Simulation summary

Sr2ZrSnO6 (Fm-3m, #225); HSE06; theoretical electronic band gap 5.88 eV
DyRu2Si2 (I4/mmm, #139); r2SCAN; elastic constant C11 289 GPa; elastic constant C12 128 GPa; elastic constant C13 101 GPa; elastic constant C33 241 GPa; elastic constant C44 77.4 GPa; elastic constant C66 127 GPa
SrPdAgIn (R3m, #160); r2SCAN; unscreened Drude plasma frequency ħω_p 5.85 eV; smallest eigenvalue of the unscreened plasma frequency tensor 3.59 eV; position of the lowest plasmon resonance 8.65 eV; −ε1/ε2 at 633 nm 1.9; αs (opaque sample) 31 %; visible transmittance T_vis at a film thickness of 10 nm 63 %
Tl2PbThSe4 (P2/m, #10); r2SCAN+rVV10; E_above_hull 7 meV atom⁻¹; cohesive energy 4.23 eV/atom; volumetric mass density 7.81 g/cm^3; E_form (SOC) -1.044 eV/atom
Sc3ZrCo4 (P4/mmm, #123); r2SCAN; optical dielectric constant (real part, 633 nm) 9.4; absorptive part ε2 of the complex permittivity for 633 nm light 17
C12H14Cl4N4O2Pt (P-1, #2); r2SCAN+rVV10; conduction-band density-of-states effective mass 5.4 m_e; effective density of states at the conduction band edge at 300 K 3.2e+20 per cm³; energy of the next conduction band above the lowest one 0.14 eV; valence-band hole effective mass 35 m_e; DOS effective mass m*_DOS (holes) 19 m_e; VB effective density of states at 300 K 2.1e+21 per cm³
Mg3AgZn (Cmcm); r2SCAN (remark: metallic, and in good metals electrons carry most of the heat); B/G 2.29; speed of sound (longitudinal) 4.47 km s⁻¹; sound velocity vT (shear mode) 2.35 km s⁻¹; mean sound velocity vm 2.63 km s⁻¹; ΘD 295 K; κph,min 0.72 W m⁻¹ K⁻¹
V5Ru6Ir (Immm); r2SCAN (remark: metallic, and in good metals electrons carry most of the heat); B/G 2.58; speed of sound (longitudinal) 6.28 km s⁻¹; sound velocity vT (shear mode) 3.18 km s⁻¹; mean sound velocity vm 3.56 km s⁻¹; ΘD 445 K; κph,min 1.2 W m⁻¹ K⁻¹
CsPbNbS4 (P21/m, #11); r2SCAN+rVV10; ΔE(VB1–VB2) 0.00 eV
ZrTeS4 (P2/m); r2SCAN+rVV10; heat of formation -0.85 eV/atom
Li4Co2OF7 (Pc, #7); r2SCAN+U; net magnetic moment μ 0.07 Bohr magnetons per atom
CsCu2IBrCl (P21/m, #11); r2SCAN+rVV10; EFG tensor eigenvalue Vzz for Br -13.8 ×10²¹ V/m²; EFG asymmetry parameter η at the Br site 0.35; absolute value of the nuclear quadrupole coupling constant of bromine 103 MHz; highest nuclear quadrupole resonance frequency of bromine 52.7 MHz; EFG tensor eigenvalue Vzz for Cl 8.42 ×10²¹ V/m²; EFG asymmetry parameter η at the Cl site 0.86